DFT results

When an O vacancy near the interface of amorphous Al2O3 on one-layer MoS2 (at a depth of 5.3 Å in amorphous Al2O3 from interface 2, 3-fold coordinated by Al) is calculated with HSE06+D3(BJ) (remark: one site in one model; shallow levels aren't counted; a nearby site is lower; a lower state of another sort isn't counted; a lower structure may be missing), the thermodynamically stable charge state over the entire 1L-MoS2 band gap is 2 e.

When an O dangling bond (backed by two Hf) with added H near the interface of amorphous HfO2 on monolayer MoS2 (1.2 Å into the amorphous HfO2 from interface 2) is calculated with HSE06+D3(BJ) (remark: one site in one model; shallow levels aren't counted; a lower structure may be missing), the thermodynamically stable charge state over the entire 1L-MoS2 band gap is 0.00 e.